r2SCAN+rVV10 predicts that Ga2NBr (P-6m2) has a ΔH_f of -0.27 eV per atom.